Simulation summary

- CHNH/Ru(10-15): rev-vdW-DF2 minimum adsorbate–surface C–Ru distance 2.10 Å, minimum adsorbate–surface H–Ru distance 1.93 Å, minimum adsorbate–surface N–Ru distance 2.12 Å, C–H bond length in the adsorbate 1.18 Å, C–N bond length in the adsorbate 1.42 Å, N–H bond length in the adsorbate 1.03 Å